Crystal & Symmetry & Theory & Remark & Alloy formation enthalpy from the Cm parent compounds Sn$_{3}$Si$_{5}$ and Ge$_{3}$Si$_{5}$ [meV per atom] \\
\hline
Sn$_{2}$GeSi$_{5}$ & P1 & PBE0 & doubtful: it includes the strain energy of another functional's geometry & 25.16 \\